{"compound": "InGa3S4", "space_group": "R3m", "method": "rev-vdW-DF2", "average electron effective mass [mₑ]": 0.17}
{"compound": "Th4N2Sb2SO", "space_group": "#21", "method": "MACE-MPA-0 (machine-learned potential)", "bulk modulus B0 [GPa]": 81}